Simulation summary

| crystal | symmetry | functional | result |
|---|---|---|---|
| AgCuCdSiTe4 | I-4 | HSE06+D3 | theoretical smallest direct gap 1.32 eV; theoretical band gap including spin-orbit coupling 1.09 eV; volumetric mass density 6.04 g cm⁻³; E_compound − E_competing phases 10 meV per atom |
| KLiS | P4/nmm | HSE06 | theoretical smallest direct gap 4.30 eV |